O vacancy near the interface of HfO<sub>2</sub>/SiO<sub>2</sub> on Si(001), 0.3 Å into the Si from interface 1, the upper (001) face of Si against SiO2, total charge +1, reaction: Si-H-Si → Si-Si + H on a nearby anion / HISS + transition-state theory with a kT/h prefactor (remark: one path at one site in one model; the products have a lower arrangement; not checked against measurements) / log10 of the ZPE-corrected reverse rate constant in s⁻¹ at 125 °C -4.9 / log10 of the ZPE-corrected reverse rate constant in s⁻¹ at 400 °C 2.6
SiI<sub>2</sub>* on Si-terminated PtSi(011) (setting with b < a < c) / rev-vdW-DF2 (remark: this method missed its lab check on binding energies) / Gibbs adsorption energy within the harmonic approximation at 200 °C and 10 Pa -0.95 eV / Gibbs adsorption energy within the harmonic approximation at 300 °C and 10 Pa -0.68 eV / Gibbs adsorption energy within the harmonic approximation at 400 °C and 10 Pa -0.41 eV
amorphous In-Ga-Zn oxide (In:Ga:Zn = 1:3:2), Ga atom (bonded to 4 O; 2.73 Å from the defect) at interstitial H (charge -1; as a hydroxyl; nearest metals Ga at 2.3 Å, Zn at 2.6 Å, Ga at 2.7 Å, Zn at 2.9 Å and Zn at 3.3 Å) / LAK on r2SCAN geometries (remark: such values missed their lab check; a learned potential made the glass; metals trap two of the electrons, and in HSE06 such forms are almost never as stable as charge +1) / ⁷¹Ga quadrupolar coupling constant C_Q 20.1 MHz
isolated neutral Na–Pt atom pair, lowest electronic state found, spin-unrestricted / scalar-relativistic r2SCAN / net number of unpaired electrons at 2.2 Å 1
4H-silicon carbide, P interstitial, 4H polytype, charge +3, no free-carrier scattering, 1e20 defects/cm³, 300 K, relaxation-time approximation / r2SCAN + T-matrix and Boltzmann transport (remark: this method missed its lab check on dopants that give free carriers; the defect's scattering is probably a little low) / frequency below which phonons contribute 50% of κ<sub>L</sub> 3.4 THz / phonon mean free path at 50% cumulative thermal conductivity 1300 nm
low-density amorphous InGaZnO<sub>4</sub> (5.53 g/cm³), O atom (bonded to 1 Ga and 2 Zn; 1.55 Å from the defect) at interstitial H (charge +1; as a hydroxyl; nearest metals Zn at 2.3 Å, Ga at 2.5 Å, In at 2.6 Å, Zn at 2.8 Å and In at 2.9 Å) / HSE06 on r2SCAN geometries (remark: such values missed their lab check; a learned potential made the glass) / ¹⁷O quadrupole coupling constant (C_Q) 3.19 MHz
gas-phase ion-pair formation e⁻ + RuCpMe → RuMe⁺ + Cp⁻ + e⁻ / B2GP-PLYP-D3(BJ)//ωB97X-D3(BJ) (remark: not checked against measurements; a ground state's spin is unsure) / minimum energy thermochemically required for the reaction at 0 K 9.78 eV
IrF<sub>6</sub>* on Ir(211) / detailed balance with unit sticking on r2SCAN+rVV10//rev-vdW-DF2 (remark: the same calculation in rev-vdW-DF2 missed its lab check on binding energies; some starts fell apart, so it may be short-lived) / desorption rate constant at 200 °C, log10(k/s⁻¹) -20.0 / desorption rate constant at 300 °C, log10(k/s⁻¹) -13.7 / desorption rate constant at 400 °C, log10(k/s⁻¹) -9.3
α-cristobalite SiO<sub>2</sub>(101) surface with 4.9 Si-CH<sub>3</sub> groups per nm², Al atom (bonded to 2 C and Cl, and to O of the surface) of intact adsorbed AlMe2Cl, coverage 0.61 per nm² / r2SCAN ΔSCF on r2SCAN+rVV10 geometries (remark: its lab check passed, but had no case like this; its calibration, in a metal, may not carry over) / Al 2p3/2 binding energy (referenced to the vacuum level of the adsorbate-free surface, calibrated to one measured line) 78.44 eV
amorphous Ta<sub>2</sub>O<sub>5</sub> surface bearing 4.7 OH groups per nm², reaction [C2H5O]* + MoO2Cl2 → Cl* + [C2H5O]MoO2Cl at a full inhibitor layer of ethanol (bound by EtOH + OH* → C2H5O* + H2O; 4.7 per nm²), 1.27 nm² cell, gas at 10 Pa / transition-state theory on HSE06-D3(BJ)//r2SCAN+rVV10 (remark: not checked against measurements; from a constrained structure, not a true saddle; one patch of a glass that a learned potential made; the adsorbed product is only the whole precursor, with a bridging ligand; the products lie above the transition state; the slab has a lower form; with estimated vibrations) / log10 of the net rate per site in s⁻¹ at 250 °C, for this reaction in the absence of competing ones 3.5 / log10 of the net rate per site in s⁻¹ at 400 °C, for this reaction in the absence of competing ones 2.5 / log10 of the net rate per site in s⁻¹ at 550 °C, for this reaction in the absence of competing ones 1.8
rearranged form of bare monoclinic HfO2(001), after adsorbing 8.5 HF per nm², reaction HF(g) → HF(surface, split or whole), 1.05 nm² cell / HSE06//r2SCAN+rVV10 (remark: not checked against measurements; a rebuilt layer, which a real surface needn't reach) / mean differential reaction energy over the range from zero to this coverage -1.68 eV / avg. reaction energy, initial coverage 5.7 nm⁻², final coverage as stated -1.18 eV
HfCp2Cl2 adsorbed on W(110), with half a layer of O in threefold hollows (2×1), coverage 0.88 per nm², intact / r2SCAN+rVV10 (remark: not checked against measurements) / E<sub>slab</sub>+ads − E<sub>slab</sub> − E<sub>ads</sub>,free -1.59 eV
SiMe3(NMe2) adsorbed on amorphous Si3N4 with 4.3 NH2 and 4.3 NH per nm², coverage 0.86 per nm², intact / RPBE-D3//r2SCAN+rVV10 (remark: not checked against measurements; one small patch, and a learned potential made the glass; the surface is metastable, as it has a lower form) / E<sub>slab</sub>+ads − E<sub>slab</sub> − E<sub>ads</sub>,free -0.74 eV
NH<sub>2</sub>/NH<sub>3</sub>-terminated GaN(0001) (3:1 ratio, all surface Ga atoms capped), band of the N-H stretch of hydrogen-bonded NH2 bonded to Ga (3 modes per cell), 1.0 nm² cell / PBEsol (remark: not checked against measurements; the slab has an unscreened polarization field; rough, from few k-points) / sum of the two in-plane components of the infrared intensity per cell 1300 km/mol
CH3CH adsorbed on Mo/N-terminated β-Mo2N(001) / rev-vdW-DF2 (remark: this method missed its lab check) / formation energy w.r.t. CH<sub>4</sub>(g) + H<sub>2</sub>(g) 1.08 eV
a-InGaO (In:Ga = 3:1), O atom (neighbours In at 2.17 Å (which has 4 O), In at 2.20 Å (6 O), In at 2.21 Å (5 O), In at 2.42 Å (5 O); 2.63 Å from the defect) at an O vacancy (charge 0; the missing O was bonded to 3 In; nearest metals In at 1.8 Å, In at 2.2 Å, In at 2.3 Å, In at 2.8 Å and Ga at 3.8 Å) / r2SCAN with a full core hole (remark: such values missed their lab check; a learned potential made the glass) / O K-edge NEXAFS onset shift referenced to the same atom without the defect -0.53 eV / change in oxygen K-edge X-ray absorption centroid energy from that of the same atom without the defect -0.27 eV
clean amorphous Al<sub>2</sub>O<sub>3</sub> surface, surface Al atom (bonded to 4 O, and to Cl of the adsorbate; 1.0 Å below the adsorbate-free surface's top heavy atom) beside reacted AlMe2Cl (split into C2H6Al (on Al and O) and Cl (on Al)), coverage 0.90 per nm² / PBEsol ΔSCF on r2SCAN+rVV10 geometries (remark: its lab check passed, but had no case like this; one small patch, and a learned potential made the glass; other products may be lower) / Al 2p3/2 CLS relative to the substrate component 0.36 eV
dissociation of adsorbed SiHF<sub>3</sub> into SiF<sub>3</sub>* and H* on Si-terminated Mo<sub>3</sub>Si(110) / RPBE//rev-vdW-DF2 (remark: the top lies below the separated reactants or products) / barrier height from the adsorbed reactant to the transition state -0.01 eV / TS energy vs. gas-phase reactant -0.13 eV
germanium, Cl interstitial, in the lowest form on its migration path / DD-r2SCAN (remark: a rival form or path lies close; the same calculation in r2SCAN missed its lab check) / lowest eigenvalue of the elastic dipole tensor in charge state +1, with the Fermi level at the VBM (positive for lattice expansion) 5.8 eV / middle of the three eigenvalues of the elastic dipole P, charge state q = +1, Fermi level pinned at the VBM, P > 0 for expansion 7.0 eV / largest principal value of the elastic dipole tensor in charge state +1 with the Fermi level at the VBM (positive for lattice expansion) 25.8 eV
aluminum arsenide, substitutional Sn on the Al site, charge +1, no free-carrier scattering, 1e20 defects/cm³ / r2SCAN + T-matrix and Boltzmann transport (remark: this method missed its lab check on dopants that give free carriers) / avg. phonon-defect scattering rate (ΔM only, f = 0.5 THz) 0.025 ns⁻¹ / avg. phonon-defect scattering rate (ΔM only, f = 1 THz) 0.53 ns⁻¹ / avg. phonon-defect scattering rate (ΔM only, f = 1.5 THz) 5.0 ns⁻¹ / avg. phonon-defect scattering rate (ΔM only, f = 2 THz) 50 ns⁻¹ / avg. phonon-defect scattering rate (ΔM only, f = 3 THz) 45 ns⁻¹ / avg. phonon-defect scattering rate (ΔM only, f = 4 THz) 30 ns⁻¹
beta-gallium(III) oxide (space group C2/m), H interstitial complexed with substitutional N on the O site, charge +1, spin 1/2, on the O site with 3 Ga at a mean 1.87 Å, about C1 symmetry, nucleus: O with 3 Ga at 1.84 to 1.96 Å, 2.68 Å from the atom with the most spin / HSE06 (remark: this charge is never the stable one) / principal component of A(¹⁷O) with the smallest absolute value -11.4 MHz / principal component of A(¹⁷O) with the second-largest magnitude -11.5 MHz / oxygen-17 hyperfine interaction tensor eigenvalue farthest from zero -38.7 MHz / core correction A<sub>1c</sub> to the ¹⁷O Fermi-contact hyperfine coupling 7.37 MHz
bond scission of adsorbed CH<sub>2</sub>CH(CH)O that gives CH<sub>2</sub>CH(C)O* and H* on molybdenum (321) / harmonic transition-state theory on r2SCAN+rVV10//rev-vdW-DF2 (remark: the same calculation in rev-vdW-DF2 missed its lab check on barriers) / log10 of the rate constant of the forward reaction in s⁻¹ at 200 °C 11.6 / log10 of the rate constant of the forward reaction in s⁻¹ at 300 °C 12.0 / log10 of the rate constant of the forward reaction in s⁻¹ at 400 °C 12.2 / log10 of the reverse reaction rate per site in s⁻¹ at unit coverages and 300 °C 3.6
Si–N bond cleavage by F⁻ in the silicon nitride cluster model Si(OH)<sub>2</sub>F-NHSiH<sub>3</sub> in aqueous solution, 3 further explicit waters, etchant at 1 mol/L, associative path / ωB97M-V/SMD//B3LYP-D4 (remark: this method missed its lab check; ωB97M-V's Si-N barriers are far below those from measured etch rates) / overall free-energy barrier ΔG‡ (25 °C, largest climb from the reactants or any earlier minimum) 59.4 kJ/mol / log10 of the Eyring rate constant per bond (s⁻¹) at 25 °C and 1 M etchant 2.4 / decimal logarithm of the second-order Eyring rate coefficient per bond in dm³ mol⁻¹ s⁻¹ at 25 °C and infinite dilution 2.6
silicon, H interstitial complexed with a substitutional Au dopant, charge -1, C1 but nearly Cs symmetry / RPBE at r2SCAN's lattice / d(H–Au) at the defect (64-atom host supercell, 1 k-point) 1.645 Å
ferroelectric Pca2_1 Hf<sub>0.5</sub>Zr<sub>0.5</sub>O<sub>2</sub>(001) film sandwiched between W(110) electrodes under short-circuit conditions, 8 cation planes thick, ordered alloy, bcc W strained to fit the film, abrupt single-domain model, polarization counted from cubic fluorite, with La in place of all the outermost cations and 1/2 O removed for each outermost cation at its top interface, polarized away from the top interface / RPBE on r2SCAN+rVV10 geometries (remark: the same calculation in HSE06 missed its lab check) / electron barrier height for polarization directed away from the interface 2.06 eV / n-type Schottky barrier with polarisation pointing towards the interface 1.71 eV / hole Schottky barrier height with polarization pointing away from the interface 2.09 eV / Schottky barrier for holes Φ<sub>Bp</sub> (P toward the contact) 2.44 eV
amorphous 2:1:3 indium-gallium-zinc oxide, O vacancy (charge +1; the missing O was bonded to 1 In, 1 Ga and 2 Zn; nearest metals Ga at 1.8 Å, Zn at 2.2 Å, Zn at 2.3 Å, In at 2.5 Å and Zn at 3.5 Å) / HSE06 (remark: not checked against measurements; a learned potential made the glass) / energy with respect to the mean of the two adjacent charge states (positive means this state is never stable) 2.61 eV
(Ga,Ta)-codoped Hf<sub>0.5</sub>Zr<sub>0.5</sub>O<sub>2</sub> in the non-polar Pbcn phase, with Ga on 6.25% and Ta on 6.25% of cation sites, stress-free, one quasi-random Hf14Zr14Ga2Ta2O64 cell / r2SCAN (remark: not checked against measurements) / relative energy with respect to the ferroelectric Pca2_1 phase 15.9 meV per formula unit
reaction Ru(EtCp)2* → Ru(EtCp)* + (EtCp)* on Ru(0001) precovered with 7.5 O per nm², 1.59 nm² cell / rev-vdW-DF2 (remark: DFT didn't follow the whole path) / d<sub>TS</sub>(Ru-C), breaking bond 2.13 Å / imaginary frequency of the transition state (magnitude, rigid slab) 91 1/cm / q<sub>Bader</sub>(ads) at the TS 0.62 e / ΔE<sub>ZPE</sub>‡ for the forward reaction -0.03 eV
isolated neutral Be–S atom pair, lowest electronic state found, positive if the S end is positive / scalar-relativistic r2SCAN / dipole moment at R = 1.3 Å -4.29 D / dipole moment at R = 1.4 Å -4.60 D / dipole moment at R = 1.5 Å -4.88 D
Cu2O(100) with 5.6 bridging OH per nm² (a model of copper's native oxide), MoCl5 adsorbed, 1.43 nm² cell / optB88-vdW//r2SCAN+rVV10 (remark: not checked against measurements; an electron probably moves on adsorption; includes a rearrangement of the surface) / energy of molecular adsorption, with negative values meaning bound -2.10 eV
YRh<sub>3</sub> (space group P6<sub>3</sub>/mmc), r2SCAN structure / LAK / ballistic-limit conductance per cross-sectional area, current crossing the (0001) plane 0.472 ×10¹⁵ S/m² / ballistic-limit conductance per cross-sectional area, current crossing the (10-10) plane 0.595 ×10¹⁵ S/m² / ballistic-limit conductance per cross-sectional area, current crossing the (11-20) plane 0.620 ×10¹⁵ S/m² / ballistic-limit conductance per cross-sectional area, current crossing the (10-11) plane 0.597 ×10¹⁵ S/m²
silicon-doped tetragonal-phase ZrO<sub>2</sub> (P42/nmc), doping level 3.12% of cation sites, stress-free, one quasi-random Zr31SiO64 cell / r2SCAN+rVV10 / average Bader charge of Si 3.30 e / average Bader charge of Zr 2.70 e / average Bader charge of O -1.36 e